Simulation summary

Within r2SCAN, Na2TiSi2O7·2H2O (space group C2) is found to have a density of 2.65 g/cm³, an energy above competing phases of 17 meV/atom and a cohesive energy of 5.11 eV/atom.